When an N atom (bonded to 5 Ti at 2.04 to 2.16 Å; 4.0 Å from the defect's centre; in the electrode's outer plane) at Y on Al's site (3.6 Å into the amorphous Al2O3 from the electrode's outer plane) in a stack of a-Al2O3 between two TiN(001) contacts (5.2 extra O/nm²) is calculated with r2SCAN (remark: one small model of the interface; the stack has a lower, rebuilt form; includes a wider rearrangement of the stack; atoms move off their sites), the ground-state Bader charge of N is -1.66 e.